Neutral Ta on the W site in a sheet of TaNbW2S8 (supercell size: 36 atoms) was studied in DFT (r2SCAN), where its WF equals 6.04 eV.
Within r2SCAN+SOC, the (010) surface plane of MoAg (P2_1/m) (10.2 Å thick layer) is found to have a WF of 4.49 eV.
Within r2SCAN+D3(BJ), a two-dimensional (2D) nanosheet of zirconium silicon telluride (P4/nmm) (1-layer) (remark: doubtful) is found to have a WF of 4.85 eV.
A neutral Ta vacancy in a sheet of TaS2 (36-atom cell) was studied in DFT-PBEsol, where its WF equals 5.32 eV.
Within r2SCAN+D4, the (10-10) surface of ZnAl2 (P-3m1) (7.3 Å film) is found to have a WF of 4.18 eV.
A slab cut parallel to the (010) plane of WZrSi2 (≈10-Å-thick layer with the outermost Zr substituted by Hf, indices in the ordered crystal's lattice basis) was studied in revPBE, where its WF equals 3.28 eV.
Within PBE+D4, a sheet of In2Te3 (R-3m) (3 layers) is found to have a WF of 5.24 eV.
The (10-10) surface plane of Mg2Sc (P6_3/mmc) (8.3 Å thick layer) was studied in DFT-PBEsol, where its WF equals 3.60 eV.